crystal  symmetry  case  functional  remark  result  measured
Mo4S7Se  Pm  -  DFT-LDA  -  atomic volume 17.2 Å³/atom  -
tetragonal Mn2CoGaN  P4/mmm  +6.75% shear strain between [100] and [001]  PET-OMat-S (machine-learned potential)  -  E(ε) − E(0) 10.89 meV per atom; τ_shear 4.713 GPa  -
rhombohedral NbWS4  R3m  at 1.5 GPa  PBE+D3(BJ)  -  N(E) within ~0.2 eV of EF 0.403 states/eV per atom  -
ZrO2  P42/nmc  -2.4% biaxial strain in the (110) plane  HSE06@PBE  -  computed lowest direct bandgap 5.983 eV  ZrO2 (tetragonal, P42/nmc): smallest direct gap = 5.87 eV (film, nanostructure, 5 nm layers in Al2O3 nanolaminate, Al2O3 absorption subtracted, optical transmission and reflection)
monoclinic indium(II) selenide  -  -  DFT-LDA  -  atomic volume 24.9 Å³/atom  -
rhombohedral TiIrSi4  R-3m  -  DFT (PBE)  -  formation energy -0.36 eV/atom  -
Ca2RuSnO6  P4/mmm  -  DFT (PBE)  -  N(E) within ~0.2 eV of EF 0.291 states/eV per atom; spin polarization near the Fermi level -33.73 %; maximum local spin moment 1.030 μ_B  -
monoclinic Au2PdIn3Sn6  Cm  -  DFT (PBE)  -  N(E) within ~0.4 eV of EF 0.453 states/eV per atom  -
orthorhombic Ta2WGeSi4  Pmm2  -  DFT (PBEsol)  doubtful: it includes the strain energy of another functional's geometry  formation energy -0.03 eV/atom  -
orthorhombic CdZn2O3  Imm2  +2% biaxial strain in the (001) plane  PET-MAD-S 1.6 (machine-learned potential)  -  E(ε) − E(0) 1.924 meV per atom; average in-plane stress (tensile positive) 1.120 GPa  -
trigonal Co2Rh  P-3m1  -  PET-OMat-S (machine-learned potential)  -  atomic volume 12.2 Å³/atom  -
orthorhombic ThAu  Cmcm  +0.5% biaxial strain in the (001) plane  r2SCAN meta-GGA  -  longest Au bond length in the first coordination shell 3.299 Å; perpendicular strain ε⊥ along the (001) normal -0.589 %  -